First-principles data

α-quartz SiO2(0001) with a geminal silanol density of 9.7 nm⁻², Cl atom (bonded to Ga; one of 3 alike) of intact adsorbed GaCl3, coverage 0.70 per nm² by r2SCAN on r2SCAN+rVV10 geometries => atoms-in-molecules (AIM) charge on Cl in the ground state -0.58 e, Bader charge of Cl with the core hole (hole charge included) 0.12 e, increase in the adsorbate's Bader electron population with the core hole (an overestimate of the charge transfer) 0.09, CLS_max − CLS_min for Cl 2p3/2 over like atoms (initial state) 0.29 eV